Rb4PtAsP in No. 12 / r2SCAN / D(E) averaged from about 0.4 eV below to about 0.4 eV above E_F 0.701 states/eV per atom / Rb4PtAs2–Rb4PtP2 mixing energy (R-3m endmembers as reference) -0.771 meV per atom